Simulation summary

- LaInAl in P31m, no. 157, neutral indium-on-aluminum antisite defect (In_Al) (next to 6 In and 3 La), 27-site supercell: HSE06 density of states within about 0.4 eV of the Fermi level 0.483 states/eV per atom
- Rh5NiAl4 in P4/mmm, no. 123, neutral vacant rhodium site (Va_Rh) (site 1 of 3), 40-site supercell: r2SCAN density of states within about 0.4 eV of the Fermi level 0.426 states/eV per atom, spin polarisation near the Fermi level -37.83 %, net spin moment of the cell 7.182 μB, largest spin moment on one atom 1.117 μB